Computed values

Crystal & System & Method & min. optical phonon freq. at Γ (imag. as negative) [cm^-1] \\
\hline
Na3As-type Na3Sb & +2% (0001) biaxial strain & GGA-PBEsol & 43.87 \\